Simulation summary

When an O atom (neighbours Zn at 1.90 Å (which has 4 O), Zn at 1.97 Å (4 O), Zn at 1.99 Å (4 O), In at 2.17 Å (5 O); 2.78 Å from the defect) at an O vacancy holding one H (charge -1; as H on metal; the missing O was bonded to 1 In, 1 Ga and 1 Zn; nearest metals Zn at 1.7 Å, Ga at 1.7 Å, In at 2.3 Å, In at 2.8 Å and Zn at 3.2 Å) in amorphous In-Ga-Zn oxide (In:Ga:Zn = 2:1:3) is calculated with HSE06 on r²SCAN geometries (remark: such values missed their lab check; a learned potential made the glass; it may ionize in a larger cell; metals trap two of the electrons, and in HSE06 such forms are almost never as stable as charge +1; the sign means little, as η is near 1), the nuclear quadrupole coupling constant C_Q of ¹⁷O is -1.87 MHz and the asymmetry parameter η of the electric field gradient tensor is 0.97.
We ran PBEsol ΔSCF on r²SCAN geometries on the phosphorus–germanium complex (P_Si–Ge_Si) in 4H-CSi (space group P6₃mc, No. 186) (4H polytype, charge +1, on the Si site with 4 C at 1.89 to 1.90 Å and the Si site with 4 C at 1.88 to 1.89 Å, atom: C with 1 P at 1.81 Å, 2 Si at 1.91 Å and 1 Ge at 1.99 Å, 1.8 Å from the defect) (remark: such values missed their lab check) and found that its C 1s core-level shift relative to the same site in the perfect crystal is 1.12 eV and its C 1s XPS chemical shift vs. the mean of all carbon sites in the defect-free crystal is 1.14 eV.
We ran r²SCAN+rVV10 on rescaled r²SCAN geometries on interstitial sulfur (Sᵢ) in IrSi (space group Pnma, No. 62) (ground-state configuration, 1 Si and 3 Ir around S, matrix Si forced out of lattice positions, S supplied by H₂S with loss of H₂) (remark: not checked against measurements) and found that its energy of solution ΔE_sol (ZPE not included) is 2.99 eV and its solution energy including r2SCAN zero-point energy is 2.94 eV.
When a C atom (in C5H12CuSi; bonded to H, C, Si and Cu) of the adsorbed product of the step O-H* + Cu(hfac)(vtms) → O-Cu(vtms)* + Hhfac (vtms = vinyltrimethylsilane) on hydroxylated (1̄11) face of monoclinic-phase HfO₂ bearing 2.3 terminal and 2.3 bridging OH groups per square nanometer (surface concentration Γ = 0.76 nm⁻²) is calculated with r²SCAN on r²SCAN+rVV10 geometries (remark: the product may have lower forms; less sure, as electrons probably drifted into a level that the hole pulls down), the QTAIM charge of C in the presence of the core hole, including the hole's charge is -1.41 e and the adsorbate Bader electron gain in the core-hole state (overstates charge transfer) is 0.22.
When the reaction O-Mn(C5H5)* + N2H4 → O-Mn(NHNH2)* + CpH (co-reactant's ligand exchange; following O-H* + MnCp2 → O-Mn(C5H5)* + CpH; the grafted Mn is bonded to one O and one OH of the surface) on SiO₂(101) surface (α-cristobalite) bearing 4.9 OH/nm² as single silanols (surface supercell of 1.63 nm²) is calculated with transition-state theory on HSE06-D3(BJ)//r²SCAN+rVV10 (remark: r2SCAN+rVV10 missed its lab check on barriers; the products lie above the transition state; the reference surface isn't in its lowest form), the log10 of the reaction rate per free site in s⁻¹ from the gas at 1 Torr and 200 °C is 0.6, the log10 of the reaction rate per free site in s⁻¹ from the gas at 1 Torr and 300 °C is 0.7, the log10 of the reaction rate per free site in s⁻¹ from the gas at 1 Torr and 400 °C is 0.7, the log10 of the rate coefficient in s⁻¹ for crossing the barrier out of the adsorbed state at 100 °C is -0.6, the log10 of the rate coefficient in s⁻¹ for crossing the barrier out of the adsorbed state at 200 °C is 2.1 and the log10 of the rate coefficient in s⁻¹ for crossing the barrier out of the adsorbed state at 300 °C is 3.9.
We ran PBE0-D3(BJ)//ωB97X-D3(BJ) on the gas-phase protolysis Rh(C2H4)2Cp + HBr → Rh(C2H4)2Br + CpH (remark: the same calculation in ωB97M-V missed its lab check on activation energies; the saddle lies below the separated products) and found that its ΔH‡(298 K) relative to separated reactants on the singlet surface is 67.9 kJ mol⁻¹.
When an O atom (bonded to 3 Ga at 1.82 to 1.99 Å) in amorphous ternary oxide containing indium and gallium in a mole ratio of 1 to 5 (quenched structure 8, no defects) is calculated with LAK on r²SCAN geometries (remark: such values missed their lab check; a learned potential made the glass), the nuclear quadrupole coupling constant C_Q of ¹⁷O is 4.64 MHz.
We ran r²SCAN+rVV10 on a short-circuited Al(001)/PbZr₀.₅Ti₀.₅O₃(001)/Al(001) capacitor with a tetragonal P4mm film (16 cation planes thick, ending in (Zr,Ti)O2 below and PbO above, ordered alloy, fcc Al strained to fit the film, abrupt single-domain model) (remark: not checked against measurements; an electrode reconstructed; carriers spilled into the film in r2SCAN+rVV10, so barriers and fields reflect a pinned band edge, not the interface) and found that its up-minus-down polarization difference in n-type SBH, averaged over both electrodes is -0.62 eV and its V_top for equally stable P↑ and P↓ states (first order) is 0.60 V.
When the oxygen–hydrogen complex (Oᵢ–Hᵢ) in β-Ga₂O₃ (space group C2/m, No. 12) (spin-polarized, total moment 1 μB at charge state 0 and 0 μB at charge state -1, not the lowest-energy structure but a metastable one at charge state 0) is calculated with HISS + one-dimensional multiphonon theory with HSE06 coupling (remark: one charge is never the lowest (negative U); the host also self-traps holes; from an extrapolated curve; near or past the s-wave limit, so it only shows fast capture; such values missed their lab check badly, and real capture can be far faster), the direct multiphonon-emission cross section for valence-band hole capture at 300 K, q = -1 is 5e-13 cm².
When the one-electron, one-H⁺ reduction of [TiF₂(OH)₂(H₂O)₂] to [TiF₂(OH)(H₂O)₃] in aqueous solution is calculated with ωB97M-V/SMD//B3LYP-D4 with no outer waters (remark: this method missed its lab check; the method's mean absolute error on like measurements is 0.49 V), the standard electrode potential relative to the standard hydrogen electrode (SHE) is -0.19 V.
We ran ωB97M-V/SMD//B3LYP-D4 on the aqueous cleavage of the Si-O bond of Si(OSiH3)(OH)2-OH (a cluster model of SiO2) by H2PO4⁻ (3 further explicit waters, etchant at 1 mol/L, associative path) (remark: this method missed its lab check) and found that its electronic energy ΔE of the product complex referenced to the free reactants is -64.4 kJ mol⁻¹.
We ran r²SCAN+rVV10 on the reaction H2O → OH* + H* (dissociative adsorption) on bare Cu(100) (1.01 nm² cell) and found that its d(H–O) at the TS (bond cleaved) is 1.38 Å and its νi(TS), lower bound is 1262 cm⁻¹.
We ran ωB97M-V/SMD//B3LYP-D4 on the Ge–H bond of Ge(GeH₃)₃–H, a germanium cluster model, cleaved by OH⁻ with N(CH₃)₄⁺ in water (reactants plus 3 explicit H2O, preformed etchant complex conc. 1 M, direct non-adduct route) (remark: this method missed its lab check; the change with temperature is unreliable; ωB97M-V's barriers for Ge and SiGe are far above those from measured etch rates) and found that its largest free energy barrier at 80 °C measured from the reactants or any preceding minimum is 124.5 kJ mol⁻¹ and its log10 of the Eyring rate constant per bond (s⁻¹) at 80 °C and 1 M preassociated etchant is -5.6.
When Cr at the coincidence interface of Cu(111) with Ti-terminated TiN(111) (substituting on the most compressed Cu site, one solute atom per 0.66 nm², matched at 4:3 surface cells, rotated by 30°, TiN strained by -2.4% and -2.4%) is calculated with DFT-r2SCAN (remark: not checked against measurements; an idealized interface, with no sites tried inside the TiN), the impurity segregation energy with respect to the substitutional position in bulk Cu (negative = attractive) is 0.00 eV.
We ran DFT-r2SCAN on diffusion of the pair of substitutional W and a vacancy on Si sites along the (211) twin boundary in C11b MoSi2 (remark: not checked against measurements; may be too low, as the bulk's cell is small) and found that its defect segregation energy, E_seg, from the MoSi₂ bulk to the boundary (negative for attraction) is -2.67 eV.
When [Sc(C₃H₂O₄)₂(H₂O)₂]⁻(aq) (octahedral, singlet, ligand bound by 4 carboxyl O; ligand, in any protonation state: malonate) is calculated with ωB97M-V/SMD//B3LYP-D4 with no outer waters, the Sc charge in Knizia's intrinsic atomic orbital scheme is 1.38 e, the mean intrinsic atomic orbital charge per malonate ligand is -1.37 e, the IAO charge per coordinated H2O (avg.) is 0.18 e and the intrinsic atomic orbital (IAO) charge of the most positive hydrogen is 0.442 e.